DFT results

With PBEsol, we obtain for monoclinic Al$_{3}$Ti$_{2}$Hf$_{4}$C$_{3}$ (C2/c, monoclinic) an E$_{form}$ of -0.74 eV per atom.
Calculations on tetragonal Sn$_{2}$ZnBeAs$_{4}$ (I$\bar{4}$, tetragonal) with PET-MAD-S 1.6 (machine-learned potential) yield an E$_{form}$ of -0.26 eV per atom.